Q: What does DFT-r2SCAN give for the O self-interstitial ($\mathrm{O_{i}}$) in m-HfO$_{2}$ (total spin moment of 0 μB in the 0 charge state and 1 μB in the -1 charge state) (remark: a lower electronic state was found; one charge is never the lowest (negative U); one vibration describes it poorly; such barriers missed their lab check, and real ones can be far lower)?
A: The classical electron-capture energy barrier from the crossing of the configuration-coordinate curves, initial charge 0 is 0.07 eV.